DFT results

We ran DFT-PBEsol on V3S4 (space group C2/m) (spins ferromagnetic) and found that its magnetic moment is 0.28 μB per atom. When yttrium indium vanadium oxide (Y₂InVO₇) (space group Cm) is calculated with DFT-PBEsol, the mean atomic volume is 15.3 Å^3/atom.